DFT results

formula, system, method, work function φ [eV], experiment
AgCuNiSn, "(110)-cut slab, approximately 9 Å thick, with Sb on the outermost Sn sites", r2SCAN+SOC, 4.4, -
rock-salt zinc oxide, "(110) slab, 9.2 Å thick film", PW91, 5.3, "ZnO (P63mc): work function 4.6 eV (catalyst support, n-type)"